Computed values

Cs2ZnTe2 in No. 12 by r2SCAN+rVV10 -> computed Eg 2.22 eV